The (101) facet of orthorhombic O2 Te1 [P212121, orthorhombic] was studied in r²SCAN+rVV10, where its surface energy equals 0.66 J/m2.
Within a learned potential, on a structure that the potential relaxed and DFT didn't, tetragonal As1 Zr2 [I4/mmm, tetragonal] is found to have a volume after relaxation with a machine-learning interatomic potential instead of DFT of 19.31 Å^3/atom, an energy of formation ΔE_f from a machine-learned interatomic potential at the geometry optimized with that potential rather than DFT of -0.997 eV per atom and a machine-learned force field energy above the hull of competing phases (MLFF-optimised geometry, not optimised by DFT) of 51 meV per atom.
cubic Al5 Cu1 O8 [P4332, cubic] was studied in r²SCAN, where its net magnetic moment μ equals 0.00 Bohr magnetons per atom.
Within r²SCAN, the (10-10) surface of Zn2Mo3O8 [P63mc] is found to have a surface energy of 2.09 J/m2.
Within r²SCAN+rVV10, Al5As3SeS2 [Pmc21] is found to have a crystal density of 3.29 g cm⁻³, an E_hull (compound itself excluded from the hull) of 23 meV per atom and an energy of cohesion of 4.18 eV per atom.
Within r²SCAN, tetragonal S5 Ta9 [P4/nmm, tetragonal] is found to have a crystal elongation from the Wulff construction of 1, a flatness of the equilibrium crystal shape of 13.65, a surface area fraction of the dominant form on the equilibrium crystal shape of 87 %, an average surface energy of the equilibrium crystal shape of 0.29 J/m2 and a sphericity (Wulff construction) of 0.37.
Within r²SCAN, the (11-20) facet of rhombohedral F6 In1 P1 [R-3, rhombohedral] is found to have an ionization energy of 7.79 eV.
Within r²SCAN, Nb12Al3C8 [P63/mcm] is found to have a bulk modulus of 212 GPa.
A Cu_i center in orthorhombic Be3 N4 W1 [Pmn21, orthorhombic] was studied in the study of a defect (r²SCAN, against HSE06's band edges), where its defect formation energy E_f (E_F at midgap, most favorable chemical potentials) equals 2.85 eV and its mid-gap formation enthalpy ΔH_f of the Cu interstitial (Δμ_Cu = 0 relative to the element) equals 2.85 eV.
orthorhombic ordered Ga0.75Al0.25N [Pmn21, orthorhombic] was studied in r²SCAN, where its high-frequency dielectric constant ε_∞ (r2SCAN) equals 5.06.
Within r²SCAN, a neutral O vacancy in BaMg2(AsO4)2 [R-3] (O-rich) is found to have a formation enthalpy of 2.40 eV.
Within r²SCAN+rVV10, the (110) facet of monoclinic Br1 O8 Pa3 [C2/m, monoclinic] is found to have a surface energy of 0.71 J/m2.
tetragonal La1 Mg1 O6 Te1 Tl1 [P4/nmm, tetragonal] was studied in r²SCAN+rVV10, where its cell volume per atom equals 12.7 Å^3/atom.
The (10-10) facet of hexagonal Ni1 Ru3 [P63/mmc, hexagonal] (spin-restricted) was studied in r²SCAN, where its workfunction equals 4.93 eV.
orthorhombic Cu1 Na1 O2 [Cmcm, orthorhombic] was studied in r²SCAN, where its average surface energy of the equilibrium crystal shape equals 0.45 J/m2, its surface area fraction of the dominant form on the equilibrium crystal shape equals 69 %, its flatness of the equilibrium crystal shape equals 2.25, its crystal elongation from the Wulff construction equals 1.94, its sphericity (Wulff construction) equals 0.72 and its formation energy of a 5 nm nanoparticle equals -1.089 eV per atom.
Within r²SCAN, the (021) surface of Pb2InTe2I [Cmcm] is found to have a surface energy of 0.15 J/m2.
Within r²SCANh, tetragonal As32 Ge8 Pb1 Si7 Zn16 [P-4, tetragonal] is found to have a theoretical E_g^SOC of 1.33 eV, a crystal density of 5.18 g cm⁻³ and an E_hull (compound itself excluded from the hull) of 9 meV per atom.
orthorhombic ordered Mg0.5Cd0.5S [P212121, orthorhombic] was studied in r²SCAN+rVV10, where its formation energy equals -1.18 eV per atom.
The (111) facet of cubic N2 O6 Ra1 [Pa-3, cubic] was studied in r²SCAN+rVV10, where its ionization energy equals 7.40 eV.
monoclinic N2 O1 Zr2 [C2/m, monoclinic] was studied in r²SCAN, where its net magnetic moment μ equals 0.00 Bohr magnetons per atom.
The (121) facet of perovskite GdNiO3 [Pnma, orthorhombic] was studied in r²SCAN, where its r2SCAN-calculated energy of nondissociative adsorption of H2 equals -0.13 eV.
The (0001) facet of trigonal Ag1 N1 Ti2 [P-3m1, trigonal] was studied in r²SCAN (remark: on (0001), next to Ag), where its r2SCAN activation energy for H2O dissociation from the gas phase equals 1.19 eV, its DFT-r2SCAN reaction barrier for H2O dissociation from the adsorbed molecular precursor equals 1.49 eV and its r2SCAN transition-state energy for H2O dissociation equals 1.19 eV.
Within PBEsol, Pd13Be11Zn2 [Cmmm] is found to have a net magnetic moment μ of 0.00 Bohr magnetons per atom.
Within r²SCAN, the (112) surface of Zn4PSe2I [I-42m] is found to have a surface energy of 0.44 J/m2.
trigonal Ga2 Li1 Rh3 [P-3m1, trigonal] was studied in r²SCAN, where its cell volume per atom equals 13.0 Å^3/atom.
Within r²SCAN, the (010) facet of orthorhombic K1 N9 Sc6 Zr2 [Cmmm, orthorhombic] (remark: may be polar) is found to have a surface energy of 1.13 J/m2.
Within r²SCAN, the (001) facet of tetragonal Ag5 Cu2 Pt1 [P4/mmm, tetragonal] is found to have a surface energy of 1.12 J/m2.
Within r²SCAN+rVV10, the (110) surface of Na5Bi4S9 [I4/mmm] is found to have a surface energy of 0.42 J/m2.
trigonal C3 Ta3 W4 [P-3m1, trigonal] was studied in r²SCAN, where its crystal density equals 16.32 g cm⁻³, its E_hull (compound itself excluded from the hull) equals 265 meV per atom, its energy of cohesion equals 8.01 eV per atom and its density of states at the Fermi energy equals 0.45 per eV per atom.
Li5GaGe2O8 [P21] was studied in r²SCAN, where its bulk modulus equals 80 GPa.
Within r²SCAN, Hf2IrN2 [I4/mmm] is found to have a crystal density of 15.59 g cm⁻³, an E_hull (compound itself excluded from the hull) of 43 meV per atom, an energy of cohesion of 7.50 eV per atom and a density of states at the Fermi energy of 0.28 per eV per atom.
PrPt3 [Pm-3m] was studied in r²SCAN, where its formation energy equals -0.85 eV per atom.